Calculated properties

When N at the Σ5 (001) twist grain boundary in fcc Rh (most stable site, one solute atom per 0.72 nm²) is calculated with r2SCAN, the site volume of the N solute from Voronoi tessellation is 10.7 Å^3.